| Crystal | Case | Functional | Remark | Result |
|---|---|---|---|---|
| Si(OEt)4 adsorbed on a free monolayer of WS2 | not dissociated, surface concentration 0.72E14 cm-2 | HSE06-D3//r2SCAN+rVV10 | not checked against measurements | Ead (negative values indicate attraction to the surface) -1.06 eV |
| H2 on H-precovered Ir(211) (9.1 H/nm²) | 1.09 nm² surface supercell | optB88-vdW//rev-vdW-DF2 | the same calculation in rev-vdW-DF2 missed its lab check on clean surfaces | adsorption energy, with more negative values meaning stronger binding -0.09 eV |
| Ru(acac)2(CO)2 adsorbed on Ru(10-15) precovered with 5.9 CO per nm² | 1.69 nm² cell, acac: acetylacetonate | RPBE//rev-vdW-DF2 | the same calculation in rev-vdW-DF2 missed its lab check on clean surfaces | adsorption energy, with more negative values meaning stronger binding 2.07 eV |
| acetylacetone (enol) adsorbed on α-cristobalite SiO2(101) with 4.9 Si-H per nm² | coverage 0.61 per nm², intact | RPBE-D3//r2SCAN+rVV10 | not checked against measurements; at best metastable, as a reacted form is lower in r2SCAN+rVV10 | Ead (negative values indicate attraction to the surface) -0.40 eV |
| CH3C(O)CHCCH2 adsorbed on Si-terminated IrSi(011) (axes b < a < c) precovered with 2.5 OH per nm² | 1.57 nm² surface supercell | optB88-vdW//rev-vdW-DF2 | the same calculation in rev-vdW-DF2 missed its lab check on clean surfaces | adsorption energy, with more negative values meaning stronger binding -2.89 eV; change in adsorption energy relative to the clean surface (positive = weaker binding) -0.04 eV |
| SiMe3(NMe2) adsorbed on a free monolayer of MoSe2 | not dissociated, surface concentration 0.66E14 cm-2 | RPBE-D3//r2SCAN+rVV10 | not checked against measurements | Ead (negative values indicate attraction to the surface) -0.63 eV |
| Pt(MeCp)Me3 adsorbed on chlorinated rutile TiO2(110), with 2.6 terminal Cl and 2.6 bridging Cl per nm² | coverage 0.87 per nm², intact | HSE06-D3//r2SCAN+rVV10 | not checked against measurements; depends on the slab's thickness | Ead (negative values indicate attraction to the surface) -1.20 eV |
| SiHMe3 adsorbed on Si0.5Ge0.5(100), with OH on each dimer's Si and H on its Ge, on alternate sides of the row | not dissociated, surface concentration 0.82E14 cm-2 | r2SCAN+rVV10 | not checked against measurements; one random arrangement of the alloy; at best metastable, as a reacted form is lower in r2SCAN+rVV10 | Ead (negative values indicate attraction to the surface) -0.42 eV |
| N2 adsorbed on 4H-SiC(0001), with one H on each top Si atom | coverage 1.02 per nm², intact | ωB97M-V//r2SCAN+rVV10 | not checked against measurements | Ead (negative values indicate attraction to the surface) -0.08 eV |
| EtSH adsorbed on bare β-Si3N4(10-10) | not dissociated, surface concentration 0.76E14 cm-2 | RPBE-D3//r2SCAN+rVV10 | not checked against measurements | Ead (negative values indicate attraction to the surface) -1.71 eV |
| SiH2Cl2 adsorbed on hydroxylated MgO(111), with 13.1 bridging OH per nm² | coverage 1.09 per nm², intact | ωB97M-V//r2SCAN+rVV10 | not checked against measurements; at best metastable, as a reacted form is lower in r2SCAN+rVV10; a bond of the surface opens | Ead (negative values indicate attraction to the surface) -0.81 eV |
| PH3 adsorbed on the clean ZrN(100) surface | not dissociated, surface concentration 0.73E14 cm-2 | r2SCAN+rVV10 | this method missed its lab check; the program warned about an electronic state | Ead (negative values indicate attraction to the surface) -0.77 eV |